Calculated properties

At the a study of an altermagnet's splitting in HSE06 (with r²SCAN's k-mesh correction) level, Ba4Cu2HgZnO8 (I4/mmm) (remark: from a coarse k-mesh) shows a HSE06-calculated average altermagnetic (AM) splitting of opposite-spin bands of 0.079 eV.
At the a study of an altermagnet's splitting in HSE06 (with r²SCAN+rVV10's k-mesh correction) level, CsMn₂SbS (No. 107) shows a HSE06-calculated average altermagnetic (AM) splitting of opposite-spin bands of 0.247 eV.